Relaxed structures from a DFT study of a Ge vacancy near the interface of Al2O3 on Ge(001)

They can include metastable forms and reference structures, such as a clean host or a free molecule. Learned potentials proposed many of the starting structures, and made any amorphous part.

A periodic cell (Al104Ge191H8O180, charge -1, net moment 1 μB), relaxed in HSE06:
483
Lattice="11.3521 11.3521 0 -11.3521 11.3521 0 0.9681 0.4424 29.8057" pbc="T T T"
O 8.541 8.745 0.085
O -2.803 8.761 0.086
Ge -6.275 10.528 0.5
Ge 5.016 10.559 0.463
Ge -9.27 13.305 0.534
Ge 2.078 13.313 0.538
Ge -6.955 15.586 0.489
Ge 4.401 15.596 0.48
Ge -3.849 12.771 0.706
Ge 7.47 12.779 0.689
Ge -0.729 4.877 0.775
Ge 1.095 6.557 0.826
Ge -3.852 7.461 0.824
Ge -0.736 16.216 0.769
Ge 1.089 17.906 0.813
Ge -3.875 18.809 0.833
Ge -1.453 9.715 0.873
Ge -1.469 21.069 0.871
Ge -7.988 11.63 1.899
Ge 3.35 11.656 1.927
Ge -5.358 14.291 1.923
Ge 5.981 14.299 1.934
Ge 0.337 3.042 1.963
Ge 3.095 5.755 1.975
Ge 5.849 8.803 2.014
Ge 0.338 14.39 1.97
Ge 3.102 17.118 1.964
Ge -2.48 5.865 2.125
Ge 0.275 8.495 2.088
Ge -5.416 8.805 2.084
Ge -2.493 17.206 2.107
Ge 0.258 19.841 2.074
Ge -2.529 11.427 2.216
Ge 8.772 11.427 2.202
Ge -9.58 10.118 3.236
Ge 1.778 10.123 3.273
Ge -1.052 1.552 3.397
Ge -3.999 4.419 3.378
Ge -6.847 7.265 3.357
Ge 4.481 7.265 3.365
Ge -1.02 12.892 3.437
Ge -3.997 15.759 3.375
Ge 1.796 4.322 3.499
Ge -6.688 12.923 3.488
Ge 4.635 12.962 3.519
Ge 1.789 15.687 3.491
Ge -1.124 7.247 3.646
Ge -3.889 10.012 3.643
Ge 7.317 10.033 3.583
Ge -1.161 18.604 3.618
Ge -2.543 2.972 4.789
Ge -5.379 5.874 4.805
Ge -8.244 8.69 4.782
Ge 3.103 8.686 4.826
Ge -10.979 11.479 4.793
Ge -2.523 14.334 4.792
Ge -5.399 17.198 4.793
Ge 0.337 5.758 4.909
Ge -5.326 11.489 4.933
Ge 0.423 11.493 4.864
Ge -8.156 14.273 4.904
Ge 3.184 14.321 4.944
Ge 0.325 17.129 4.876
Ge 5.929 11.495 4.98
Ge -2.583 20.014 4.979
Ge -2.421 8.665 5.117
Ge 1.712 18.612 6.25
Ge -1.119 4.349 6.262
Ge -3.954 7.217 6.33
Ge 1.738 7.232 6.304
Ge 7.333 7.223 6.311
Ge -6.799 10.057 6.253
Ge -9.597 12.864 6.29
Ge -3.868 12.898 6.292
Ge 7.416 12.928 6.287
Ge -6.741 15.724 6.25
Ge -1.13 15.746 6.255
Ge 4.587 15.809 6.271
Ge -1.099 21.462 6.263
Ge 4.408 10.118 6.372
Ge 1.786 12.888 6.364
Ge -0.865 10.081 6.478
Ge 3.182 5.765 7.649
Ge 0.299 2.94 7.684
Ge -2.508 5.779 7.692
Ge -5.378 8.669 7.701
Ge 5.895 8.661 7.683
Ge -8.188 11.449 7.706
Ge -2.427 11.515 7.739
Ge 8.829 11.502 7.705
Ge -5.327 14.313 7.683
Ge 0.277 14.34 7.672
Ge 5.982 14.363 7.681
Ge -2.55 17.156 7.678
Ge 3.144 17.205 7.684
Ge 0.28 20.008 7.681
Ge 0.636 8.636 8.034
Ge 2.904 11.382 7.982
Ge -1.112 1.555 9.127
Ge -3.934 4.387 9.112
Ge 1.724 4.377 9.093
Ge -1.081 7.195 9.129
Ge 4.484 7.241 9.088
Ge -6.798 7.261 9.105
Ge -3.909 10.074 9.101
Ge 7.351 10.074 9.087
Ge -6.759 12.885 9.107
Ge 4.523 12.919 9.064
Ge -3.938 15.739 9.102
Ge 1.709 15.768 9.09
Ge -1.149 18.588 9.11
Ge 1.71 21.408 9.091
Ge -1.041 12.928 9.175
Ge 2.744 8.667 10.13
Ge 0.619 11.408 10.199
Ge 5.963 5.827 10.456
Ge -5.339 5.853 10.476
Ge -2.502 8.64 10.532
Ge 8.759 8.65 10.523
Ge -5.308 11.505 10.549
Ge 5.934 11.512 10.51
Ge -8.24 14.264 10.517
Ge -2.528 14.334 10.544
Ge 3.12 14.328 10.516
Ge 8.772 14.281 10.535
Ge 0.3 17.189 10.539
Ge 3.107 20.001 10.513
Ge 0.323 22.838 10.51
Ge 0.277 5.739 10.57
Ge 4.296 10.051 11.656
Ge -0.96 10.156 11.714
Ge -6.767 15.716 11.82
Ge 4.575 15.781 11.821
Ge 7.317 7.216 11.942
Ge 1.684 7.268 11.9
Ge -6.82 10.083 11.873
Ge 10.205 10.111 11.872
Ge 1.664 12.876 11.911
Ge -1.12 15.747 11.95
Ge 1.702 1.505 12.014
Ge -1.135 4.291 11.951
Ge -3.967 7.236 11.963
Ge -3.886 12.919 12.017
Ge 7.386 12.878 12
Ge 1.694 18.634 11.982
Ge 3.163 5.76 13.198
Ge 5.729 8.671 13.168
Ge -2.515 5.767 13.328
Ge -5.465 8.682 13.313
Ge 0.267 8.768 13.3
Ge -2.334 11.447 13.304
Ge 3.111 11.444 13.316
Ge -5.394 14.387 13.341
Ge 5.932 14.406 13.297
Ge 3.186 17.15 13.264
Ge 0.252 20.132 13.348
Ge 0.16 2.823 13.447
Ge -8.183 11.422 13.413
Ge 8.895 11.478 13.407
Ge 0.251 14.271 13.389
Ge -2.568 17.137 13.352
Ge 7.239 10.069 14.532
Ge 1.734 4.32 14.568
Ge -3.97 10.131 14.582
Ge 1.805 15.689 14.648
Ge 4.466 7.179 14.694
Ge -1.17 7.334 14.663
Ge 4.631 12.839 14.669
Ge -1.197 18.685 14.676
Ge -6.687 12.851 14.761
Ge -3.876 15.631 14.847
Ge 7.458 15.665 14.777
Ge 4.485 18.575 14.763
Ge 1.681 10.117 14.864
Ge 1.642 21.496 14.906
Ge -1.047 12.838 14.977
Ge 10.084 12.932 15.137
Ge 0.405 5.908 15.813
Ge 0.392 17.265 15.821
Ge 2.987 2.769 16.026
Ge 6.256 6.049 15.976
Ge -5.083 6.054 15.986
Ge -2.812 8.587 16.026
Ge 8.483 8.582 16.005
Ge 6.408 11.834 15.951
Ge -4.795 11.948 15.973
Ge 2.795 8.328 16.133
Ge 3.103 14.133 16.089
Ge -3.015 13.711 16.182
Ge 2.772 19.712 16.16
Ge 7.904 13.807 16.383
Ge 0.661 11.733 16.547
Ge 0.536 0.398 16.551
O -3.887 7.24 16.656
O 7.437 7.229 16.68
O 1.511 7.048 16.815
O 1.481 18.427 16.815
H -0.31 5.217 16.993
H -0.322 16.571 16.998
O 1.702 1.885 17.059
O 1.776 13.232 17.069
O 9.027 9.521 17.34
H 5.862 11.457 17.314
O -2.265 9.487 17.385
H -5.188 11.566 17.391
O 6.375 14.484 17.375
O 3.391 3.622 17.543
O -7.788 9.123 17.476
O 3.574 9.104 17.451
O -5.153 14.639 17.501
O 3.581 14.873 17.634
O 5.637 5.926 17.669
O 5.785 17.192 17.713
O -2.615 13.794 17.927
O 0.347 10.983 18.062
O 8.692 13.661 18.056
O 0.336 22.312 18.067
O -4.893 9.133 18.176
O 6.446 9.154 18.194
Al -6.371 15.639 18.189
Al 5.245 15.569 18.394
Al -4.766 7.342 18.541
Al 6.563 7.359 18.534
Al 1.789 3.151 18.551
Al 0.988 6.746 18.587
Al 1.849 14.5 18.566
Al 0.978 18.092 18.58
Al -6.579 9.171 18.685
Al 4.756 9.171 18.683
O 1.699 5.098 18.83
O 1.703 16.44 18.776
Al -4.347 13.813 18.875
O 0.032 3.068 18.977
Al -3.013 9.343 18.988
Al 8.336 9.357 18.97
Al 7.037 13.747 18.977
O 0.075 14.4 18.961
O 1.255 8.316 19.177
O -5.563 12.612 19.185
O 5.785 12.595 19.194
O 1.255 19.653 19.196
O -0.603 6.187 19.331
O -0.617 17.544 19.312
O -3.222 7.552 19.381
Al 0.338 9.771 19.376
O -3.238 18.916 19.369
Al 0.336 21.107 19.374
Al -1.477 13.558 19.504
Al 9.844 13.568 19.541
O -6.303 7.674 19.573
O 5.038 7.681 19.58
O 6.585 15.283 19.728
O 4.446 4.686 19.789
O -1.291 9.14 19.827
O 4.357 16.129 19.818
O -1.305 20.487 19.798
O -6.91 10.394 19.912
O 4.446 10.386 19.922
O 7.706 10.637 20.042
Al -0.197 15.909 20.016
Al -0.157 4.57 20.052
O -3.671 10.591 20.061
O -3.157 13.106 20.115
O -4.458 15.148 20.086
O 2.494 2.992 20.189
Al -5.33 11.291 20.198
Al 6.024 11.27 20.202
O 2.497 14.362 20.218
Al 2.752 4.883 20.326
Al -1.569 7.418 20.322
O 8.095 13.232 20.348
Al 2.695 16.276 20.314
Al -1.592 18.765 20.316
O -1.039 12.027 20.556
O 10.249 12.043 20.551
O -1.635 15.071 20.605
O -1.595 3.727 20.688
O 1.373 10.674 20.685
O 1.345 22.034 20.684
O 2.977 6.528 21.075
Al -8.263 10.472 21.077
Al 3.102 10.465 21.092
Al 5.61 15.777 21.13
O 2.94 17.914 21.087
Al -5.704 15.76 21.168
O 1.037 16.308 21.242
O 1.079 4.922 21.285
Al 4.531 7.498 21.275
Al -2.778 11.682 21.269
Al -3.194 14.55 21.326
Al 4.512 18.841 21.261
Al 8.525 11.653 21.351
Al 0.299 11.776 21.648
Al 11.609 11.78 21.643
Al 8.392 14.46 21.61
O 5.626 6.115 21.682
O -0.179 7.334 21.711
O 5.648 17.476 21.69
O -0.217 18.708 21.708
O -2.581 6.984 21.816
O -2.602 18.318 21.813
Al 2.7 2.39 21.864
Al 1.407 6.567 21.917
Al 2.732 13.743 21.867
Al 1.366 17.944 21.908
O -7.844 8.988 21.999
O 3.506 8.975 22.007
O -5.149 11.494 21.976
O 6.263 11.506 21.976
O -7.933 12.004 22.008
O 3.455 11.998 22.006
O -5.119 8.508 22.113
O 6.23 8.471 22.13
O 4.564 14.646 22.059
O -6.843 14.691 22.057
O 0.949 1.89 22.306
Al 7.055 6.92 22.305
Al -4.287 6.982 22.279
O 0.987 13.233 22.316
O 7.255 15.566 22.33
O -2.744 13.112 22.421
O -4.094 15.634 22.431
O -2.853 10.375 22.646
O 8.8 13.011 22.571
O 8.487 10.322 22.673
Al -1.313 7.105 23.049
Al 4.912 11.945 23.049
Al 6.752 9.839 23.11
Al -4.599 9.895 23.069
O 11.265 10.876 23.147
Al -6.479 11.939 23.057
Al -1.34 18.436 23.051
O -0.071 10.887 23.15
O 2.55 3.236 23.498
O 2.574 14.6 23.492
O 1.719 6.674 23.578
O 1.677 18.026 23.571
Al -7.499 9.06 23.756
Al 3.848 9.062 23.765
Al -7.081 14.821 23.811
Al 4.295 14.803 23.808
O -3.969 6.438 23.947
Al -1.606 10.269 23.944
O -6.254 10.374 23.874
O 5.106 10.369 23.851
Al 0.877 2.684 24.041
Al 9.752 10.235 23.959
Al 0.885 14.034 24.03
O -3.982 17.801 23.99
Al -2.544 13.217 24.124
Al -4.253 15.933 24.149
Al 7.106 15.937 24.09
O -0.975 5.793 24.229
O -1.352 8.469 24.157
O -0.997 17.127 24.236
O -1.359 19.796 24.172
O -6.544 13.185 24.291
O 4.829 13.17 24.303
Al 8.86 13.179 24.284
O -1.063 2.889 24.41
O 4.418 7.599 24.408
O -1.083 14.225 24.361
O 4.416 18.937 24.386
O 7.367 14.109 24.549
O -6.077 16.125 24.547
O 5.299 16.118 24.522
O -8.771 10.012 24.633
O 2.584 10.018 24.641
Al 1.042 10.912 24.562
O -4 14.098 24.608
Al 1.038 22.252 24.553
Al 0.769 5.925 24.724
Al 0.745 17.263 24.722
O -4.218 9.13 24.811
O 7.125 9.121 24.846
O -2.334 11.625 24.924
O 1.299 1.223 25.039
O 9.027 11.555 24.981
O 1.311 12.586 25.047
O 0.847 4.237 25.18
O 0.843 15.572 25.168
Al -1.412 4.392 25.382
Al -3.726 7.481 25.357
Al 7.627 7.476 25.391
Al -1.435 15.708 25.363
Al 4.893 17.687 25.439
Al 4.892 6.342 25.453
O -0.144 10.067 25.575
O -0.142 21.407 25.577
O -3.193 4.698 25.653
O -3.204 16.044 25.696
Al -0.645 8.262 25.924
Al -0.645 19.602 25.934
Al -6.187 12.829 26.032
Al 5.174 12.815 26.048
O 0.665 6.989 26.133
O -4.783 11.741 26.143
O 0.66 18.333 26.131
Al -4.94 9.991 26.241
O 6.578 11.724 26.171
Al 6.411 9.973 26.279
Al 7.308 14.578 26.302
O -2.321 7.648 26.391
Al 3.237 10.147 26.368
Al -8.109 10.15 26.356
O -7.644 11.939 26.443
Al -4.056 14.567 26.352
O -2.317 18.995 26.416
O -5.017 6.884 26.464
O 6.328 6.893 26.489
O 3.714 11.937 26.455
O 2.741 3.097 26.661
O 3.762 5.877 26.734
Al -2.956 11.703 26.672
Al 8.396 11.663 26.712
Al -9.247 12.791 26.735
Al 2.113 12.796 26.745
O 2.754 14.453 26.662
O 3.762 17.227 26.723
O -5.718 14.328 26.819
O 5.674 14.313 26.809
O -6.475 9.612 26.943
O 8.523 13.483 26.868
Al 0.892 15.18 26.947
Al 0.9 3.835 26.956
O -0.912 4.047 27.044
O 2.751 8.509 26.973
O 4.868 9.611 26.961
O -2.889 13.489 27.012
O -0.919 15.369 27.023
O 2.756 19.862 26.958
O -9.668 10.975 27.217
O 1.689 10.975 27.219
Al 2.139 6.834 27.276
O -3.437 9.984 27.285
O 7.908 9.961 27.326
Al 2.135 18.192 27.262
Al -0.092 10.569 27.422
Al -0.094 21.918 27.429
O 0.57 2.159 27.472
O -1.363 11.743 27.519
O 0.585 13.514 27.493
Al 3.45 4.343 27.616
O -0.658 8.908 27.64
O 9.976 11.732 27.569
Al 3.426 15.71 27.623
O -0.649 20.256 27.649
Al -1.22 13.609 27.769
Al 10.13 13.618 27.752
O 1.748 16.446 27.849
O 1.762 5.087 27.863
Al -2.388 8.684 27.917
Al 8.975 8.667 27.945
Al -4.96 6.833 28.275
Al 6.383 6.836 28.294
Al 3.868 8.62 28.439
Al 3.876 19.975 28.421
O -3.36 7.499 28.903
H 5.546 10.504 28.918
O -5.111 16.558 28.899
O 6.259 16.558 28.894
O -3.361 18.83 28.915
O 2.54 7.325 28.982
H -5.708 10.389 28.976
Al -9.226 11.049 28.984
Al 2.124 11.053 28.988
O -8.777 12.725 29.015
O 2.593 12.722 29.017
O 2.534 18.682 28.969
O -6.121 7.784 29.053
O 5.235 7.801 29.077
H -0.349 5.027 29.213
H -0.342 16.356 29.204
O 0.409 10.791 29.29
O 0.412 22.139 29.297
O 3.959 3.769 29.375
O -8.054 9.937 29.43
O 3.282 9.931 29.449
O 9.574 13.936 29.407
O 3.954 15.135 29.37
O -1.7 13.903 29.458
O -4.027 12.087 29.739
O 7.292 12.101 29.715

A periodic cell (Al104Ge191H8O180, charge -2), relaxed in HSE06:
483
Lattice="11.3521 11.3521 0 -11.3521 11.3521 0 0.9681 0.4424 29.8057" pbc="T T T"
O 8.539 8.741 0.083
O -2.808 8.755 0.082
Ge -6.293 10.535 0.485
Ge 5.016 10.555 0.474
Ge -9.28 13.309 0.537
Ge 2.074 13.307 0.548
Ge -6.959 15.587 0.494
Ge 4.397 15.586 0.487
Ge -3.85 12.767 0.712
Ge 7.468 12.774 0.691
Ge -0.736 4.881 0.778
Ge 1.089 6.56 0.832
Ge -3.859 7.456 0.823
Ge -0.737 16.206 0.781
Ge 1.093 17.888 0.821
Ge -3.878 18.806 0.837
Ge -1.459 9.711 0.877
Ge -1.466 21.06 0.871
Ge -7.995 11.638 1.9
Ge 3.347 11.649 1.937
Ge -5.361 14.29 1.925
Ge 5.976 14.289 1.941
Ge 0.334 3.05 1.968
Ge 3.091 5.757 1.981
Ge 5.85 8.799 2.024
Ge 0.331 14.376 1.983
Ge 3.091 17.085 1.989
Ge -2.488 5.865 2.128
Ge 0.266 8.494 2.098
Ge -5.45 8.797 2.055
Ge -2.495 17.202 2.112
Ge 0.264 19.831 2.071
Ge -2.536 11.421 2.223
Ge 8.783 11.424 2.195
Ge -9.582 10.117 3.236
Ge 1.772 10.118 3.288
Ge -1.051 1.554 3.398
Ge -4.005 4.414 3.381
Ge -6.86 7.255 3.354
Ge 4.473 7.268 3.379
Ge -4 15.757 3.381
Ge 1.781 4.339 3.509
Ge -6.702 12.935 3.491
Ge -1.021 12.879 3.454
Ge 4.637 12.949 3.532
Ge 1.79 15.643 3.522
Ge -3.933 10.005 3.619
Ge 7.337 10.027 3.577
Ge -1.147 18.591 3.619
Ge -1.142 7.249 3.652
Ge -2.537 2.977 4.791
Ge -5.4 5.859 4.805
Ge -8.252 8.684 4.783
Ge 3.099 8.689 4.848
Ge -10.976 11.483 4.794
Ge -2.531 14.327 4.798
Ge -5.398 17.201 4.798
Ge 0.34 5.789 4.93
Ge -5.346 11.492 4.925
Ge 0.408 11.47 4.887
Ge -8.164 14.292 4.909
Ge 0.327 17.107 4.884
Ge 5.956 11.484 4.972
Ge 3.166 14.257 4.993
Ge -2.564 20.007 4.975
Ge -2.48 8.666 5.088
Ge -1.123 4.365 6.263
Ge -3.983 7.207 6.324
Ge -6.812 10.057 6.252
Ge -9.6 12.877 6.292
Ge -3.899 12.904 6.291
Ge 7.428 12.927 6.285
Ge -1.112 15.711 6.266
Ge -6.765 15.757 6.262
Ge 4.577 15.782 6.276
Ge -3.987 18.561 6.307
Ge 1.713 18.598 6.252
Ge -1.09 21.46 6.264
Ge 1.686 7.3 6.353
Ge -0.938 10.059 6.449
Ge 4.453 10.113 6.363
Ge 1.805 12.778 6.449
Ge 0.3 2.961 7.685
Ge -2.534 5.778 7.692
Ge 3.169 5.821 7.656
Ge 5.936 8.647 7.669
Ge -5.395 8.666 7.702
Ge -8.194 11.457 7.706
Ge -2.462 11.522 7.725
Ge 8.843 11.505 7.708
Ge -5.348 14.332 7.68
Ge 0.281 14.289 7.691
Ge 5.99 14.352 7.687
Ge -2.531 17.135 7.677
Ge 3.139 17.185 7.688
Ge 0.285 20.001 7.682
Ge 0.54 8.74 8.071
Ge 2.997 11.25 8.08
Ge -1.103 1.566 9.126
Ge -3.94 4.383 9.111
Ge 1.722 4.411 9.09
Ge -1.122 7.214 9.099
Ge -6.808 7.251 9.106
Ge 4.512 7.268 9.098
Ge -3.929 10.075 9.101
Ge 7.369 10.074 9.089
Ge -6.772 12.898 9.108
Ge 4.56 12.894 9.066
Ge -3.943 15.743 9.103
Ge 1.71 15.738 9.092
Ge -1.139 18.575 9.113
Ge 1.71 21.409 9.092
Ge -1.081 12.913 9.193
Ge 2.847 8.836 10.036
Ge 0.542 11.325 10.141
Ge 3.106 2.937 10.513
Ge 0.286 5.805 10.547
Ge 5.976 5.841 10.451
Ge -2.532 8.635 10.539
Ge 8.776 8.647 10.524
Ge -5.325 11.51 10.547
Ge 5.984 11.525 10.535
Ge 11.681 11.494 10.51
Ge -2.552 14.332 10.544
Ge 3.119 14.284 10.509
Ge 8.797 14.306 10.539
Ge 0.304 17.167 10.539
Ge 5.997 17.191 10.48
Ge 3.101 19.995 10.515
Ge 4.367 10.05 11.683
Ge -1.011 10.173 11.724
Ge 4.582 4.392 11.815
Ge 1.722 7.381 11.809
Ge 4.563 15.754 11.816
Ge -1.108 4.335 11.937
Ge 7.336 7.214 11.947
Ge -6.832 10.085 11.875
Ge 10.22 10.111 11.874
Ge 1.638 12.806 11.861
Ge -1.119 15.726 11.948
Ge 1.703 1.523 12.011
Ge -3.991 7.233 11.965
Ge -3.91 12.926 12.023
Ge 7.428 12.895 12.009
Ge 1.693 18.62 11.982
Ge 3.151 5.823 13.151
Ge 5.775 8.681 13.19
Ge -2.513 5.781 13.322
Ge -5.482 8.68 13.317
Ge 0.267 8.792 13.274
Ge -2.373 11.444 13.318
Ge 3.127 11.441 13.301
Ge -5.41 14.405 13.341
Ge 5.944 14.405 13.296
Ge 3.185 17.132 13.261
Ge 0.168 2.853 13.44
Ge -8.191 11.431 13.412
Ge 8.925 11.489 13.414
Ge 0.26 14.233 13.365
Ge -2.556 17.127 13.35
Ge 0.258 20.126 13.35
Ge 1.747 4.359 14.543
Ge 7.275 10.079 14.545
Ge -1.163 7.352 14.646
Ge -4.001 10.132 14.6
Ge 1.798 15.668 14.636
Ge 4.474 7.19 14.685
Ge 4.634 12.841 14.665
Ge -1.191 18.677 14.678
Ge 1.688 10.123 14.85
Ge -6.696 12.865 14.758
Ge -3.876 15.631 14.847
Ge 7.467 15.671 14.773
Ge 4.478 18.564 14.761
Ge 1.643 21.497 14.909
Ge -1.054 12.829 14.973
Ge 10.1 12.951 15.135
Ge 0.407 5.925 15.801
Ge 0.397 17.252 15.816
Ge 6.416 11.841 15.947
Ge 2.982 2.794 16.012
Ge -5.081 6.055 15.983
Ge 6.257 6.055 15.971
Ge -2.812 8.592 16.02
Ge 8.502 8.583 16.012
Ge -4.814 11.958 15.983
Ge 2.802 8.338 16.126
Ge 3.107 14.133 16.085
Ge -3.014 13.708 16.181
Ge 2.774 19.707 16.157
Ge 7.913 13.813 16.378
Ge 0.539 0.407 16.549
Ge 0.665 11.728 16.539
O -3.884 7.24 16.659
O 7.435 7.238 16.683
O 1.513 7.059 16.813
O 1.485 18.418 16.813
H -0.302 5.226 16.981
H -0.316 16.564 16.997
O 1.703 1.903 17.052
O 1.781 13.231 17.07
H 5.879 11.46 17.312
O -2.26 9.483 17.385
O 9.046 9.511 17.356
H -5.217 11.598 17.404
O 6.377 14.485 17.378
O 3.391 3.637 17.537
O -7.786 9.115 17.477
O 3.579 9.107 17.453
O -5.156 14.64 17.508
O 3.582 14.877 17.633
O 5.639 5.93 17.668
O 5.788 17.191 17.712
O -2.618 13.795 17.931
O 0.355 10.978 18.059
O 8.696 13.665 18.057
O 0.341 22.326 18.071
O -4.89 9.134 18.176
O 6.455 9.162 18.204
Al -6.373 15.647 18.184
Al 5.247 15.569 18.39
Al 1.793 3.155 18.544
Al -4.759 7.341 18.534
Al 6.569 7.361 18.528
Al 0.988 6.749 18.578
Al 1.851 14.494 18.561
Al 0.976 18.092 18.573
Al -6.575 9.169 18.683
Al 4.761 9.174 18.683
O 1.698 5.102 18.83
O 1.7 16.438 18.779
Al -4.348 13.818 18.879
O 0.036 3.07 18.978
Al -3.011 9.344 18.985
Al 8.337 9.357 18.977
Al 7.04 13.748 18.975
O 0.077 14.397 18.96
O 1.257 8.313 19.185
O -5.567 12.624 19.204
O 5.787 12.599 19.204
O 1.25 19.654 19.188
O -0.602 6.189 19.328
O -0.615 17.544 19.314
O -3.219 7.554 19.382
Al 0.341 9.77 19.372
O -3.235 18.916 19.373
Al 0.335 21.111 19.369
Al -1.478 13.56 19.499
Al 9.848 13.571 19.538
O -6.298 7.672 19.573
O 5.043 7.683 19.579
O 6.589 15.284 19.73
O 4.449 4.687 19.789
O -1.289 9.142 19.827
O 4.359 16.127 19.817
O -1.302 20.49 19.811
O -6.906 10.391 19.912
O 4.449 10.386 19.925
Al -0.153 4.573 20.048
O 7.71 10.64 20.048
Al -0.191 15.907 20.013
O -3.67 10.592 20.059
O -3.156 13.108 20.119
O -4.449 15.154 20.089
O 2.497 2.995 20.187
Al -5.329 11.291 20.2
Al 6.027 11.27 20.207
O 2.498 14.359 20.217
Al 2.754 4.886 20.323
Al -1.567 7.419 20.319
O 8.1 13.233 20.348
Al 2.696 16.274 20.311
Al -1.588 18.766 20.318
O -1.038 12.026 20.555
O 10.255 12.045 20.553
O -1.629 15.07 20.605
O -1.591 3.729 20.688
O 1.375 10.674 20.686
O 1.349 22.033 20.684
O 2.982 6.528 21.078
Al -8.259 10.47 21.076
Al 3.103 10.463 21.092
Al 5.611 15.776 21.128
O 2.943 17.913 21.085
Al -5.7 15.761 21.166
O 1.041 16.304 21.244
O 1.082 4.924 21.284
Al 4.536 7.499 21.274
Al -2.776 11.683 21.268
Al 8.537 11.654 21.349
Al -3.188 14.551 21.327
Al 4.515 18.84 21.258
Al 0.3 11.775 21.647
Al 11.616 11.78 21.643
Al 8.395 14.461 21.608
O 5.63 6.114 21.683
O -0.178 7.335 21.708
O 5.649 17.474 21.691
O -0.211 18.704 21.712
O -2.579 6.983 21.815
O -2.598 18.319 21.816
Al 2.707 2.392 21.86
Al 1.409 6.571 21.913
Al 2.732 13.742 21.866
Al 1.37 17.939 21.91
O -7.842 8.987 22
O 3.508 8.974 22.009
O -5.145 11.49 21.978
O 6.259 11.498 21.983
O -7.929 12.003 22.006
O 3.454 11.997 22.009
O -5.118 8.505 22.113
O 6.233 8.47 22.131
O 4.564 14.646 22.059
O -6.834 14.687 22.057
O 0.955 1.89 22.306
Al 7.059 6.919 22.306
Al -4.285 6.978 22.278
O 0.987 13.232 22.317
O 7.257 15.565 22.33
O -2.738 13.11 22.423
O -4.086 15.636 22.433
O -2.851 10.372 22.644
O 8.802 13.012 22.571
O 8.492 10.323 22.673
Al -1.311 7.104 23.047
Al 6.753 9.842 23.107
Al -4.598 9.892 23.068
O 11.27 10.877 23.148
Al -6.477 11.937 23.057
Al 4.908 11.94 23.054
Al -1.336 18.435 23.053
O -0.07 10.886 23.15
O 2.556 3.236 23.496
O 2.575 14.597 23.493
O 1.715 6.678 23.576
O 1.682 18.019 23.573
Al -7.498 9.058 23.758
Al 3.847 9.058 23.768
Al -7.075 14.818 23.811
Al 4.295 14.801 23.808
O -3.969 6.436 23.946
Al -1.605 10.266 23.94
O -6.253 10.371 23.872
O 5.105 10.365 23.857
Al 0.884 2.684 24.04
Al 9.756 10.235 23.96
Al 0.885 14.032 24.031
O -3.979 17.8 23.991
Al -2.541 13.215 24.125
Al 7.105 15.935 24.089
O -0.974 5.79 24.228
O -1.349 8.468 24.154
Al -4.249 15.933 24.15
O -0.993 17.126 24.237
O -1.354 19.795 24.172
O -6.542 13.181 24.293
O 4.828 13.168 24.305
Al 8.862 13.179 24.285
O -1.061 2.889 24.409
O 4.416 7.594 24.409
O -1.079 14.223 24.361
O 4.414 18.934 24.389
O 7.367 14.108 24.547
O -6.074 16.122 24.549
O 5.298 16.116 24.523
O -8.77 10.009 24.636
O 2.583 10.016 24.643
Al 1.041 10.91 24.564
O -3.998 14.097 24.605
Al 1.041 22.252 24.557
Al 0.77 5.923 24.722
Al 0.748 17.262 24.725
O -4.216 9.125 24.809
O 7.127 9.121 24.844
O -2.332 11.621 24.922
O 1.305 1.224 25.04
O 9.029 11.553 24.98
O 1.313 12.584 25.047
O 0.853 4.236 25.176
O 0.843 15.57 25.17
Al -1.415 4.391 25.379
Al -3.726 7.476 25.357
Al 7.627 7.476 25.392
Al -1.432 15.706 25.364
Al 4.892 17.683 25.442
Al 4.892 6.338 25.456
O -0.142 10.063 25.577
O -0.141 21.407 25.578
O -3.195 4.697 25.652
O -3.201 16.041 25.695
Al -0.645 8.26 25.923
Al -0.645 19.601 25.936
Al -6.184 12.823 26.035
Al 5.174 12.812 26.05
O 0.664 6.988 26.13
O -4.779 11.735 26.14
O 0.662 18.332 26.132
Al -4.939 9.985 26.24
O 6.579 11.722 26.17
Al 6.41 9.971 26.278
Al -4.052 14.562 26.349
Al 7.308 14.575 26.3
O -2.32 7.644 26.388
Al -8.109 10.147 26.361
Al 3.236 10.146 26.372
O -7.642 11.938 26.447
O -2.317 18.993 26.416
O -5.017 6.879 26.464
O 6.328 6.889 26.489
O 3.714 11.936 26.457
O 2.741 3.098 26.666
O 3.759 5.876 26.737
Al -2.953 11.695 26.67
Al 8.398 11.659 26.711
Al -9.245 12.791 26.742
Al 2.112 12.794 26.749
O 2.752 14.452 26.667
O 3.76 17.223 26.726
O -5.709 14.319 26.819
O 5.677 14.309 26.809
O -6.476 9.606 26.933
O 8.526 13.481 26.859
Al 0.891 15.177 26.95
Al 0.897 3.835 26.954
O -0.913 4.048 27.039
O 2.749 8.507 26.973
O 4.867 9.608 26.956
O -2.881 13.483 27
O -0.919 15.368 27.025
O 2.75 19.861 26.968
O -9.667 10.975 27.216
O 1.688 10.974 27.222
Al 2.134 6.835 27.278
O -3.435 9.977 27.283
O 7.909 9.958 27.324
Al 2.135 18.189 27.269
Al -0.091 10.563 27.427
Al -0.093 21.916 27.433
O 0.567 2.16 27.469
O -1.363 11.736 27.52
O 0.582 13.51 27.491
Al 3.44 4.348 27.626
O -0.657 8.902 27.639
O 9.976 11.73 27.57
Al 3.423 15.709 27.632
O -0.649 20.253 27.649
Al -1.222 13.604 27.771
Al 10.128 13.617 27.752
O 1.755 5.09 27.862
Al -2.387 8.677 27.92
Al 8.975 8.665 27.95
O 1.744 16.444 27.85
Al -4.96 6.83 28.277
Al 6.383 6.832 28.296
Al 3.863 8.616 28.442
Al 3.874 19.968 28.429
O -3.357 7.486 28.898
H -5.74 10.44 28.947
H 5.548 10.495 28.929
O -5.116 16.555 28.9
O 6.245 16.557 28.895
O -3.363 18.826 28.914
O 2.535 7.324 28.984
Al -9.226 11.049 28.986
Al 2.121 11.051 28.994
O -8.783 12.725 29.013
O 2.587 12.72 29.023
O 2.55 18.665 28.978
O -6.11 7.796 29.052
O 5.233 7.799 29.072
H -0.351 5.029 29.214
H -0.337 16.341 29.215
O 0.406 10.784 29.291
O 0.414 22.131 29.294
O 3.952 3.771 29.374
O -8.056 9.935 29.429
O 3.281 9.93 29.446
O 9.562 13.937 29.401
O 3.948 15.13 29.373
O -1.707 13.9 29.454
O -4.025 12.082 29.74
O 7.291 12.096 29.716
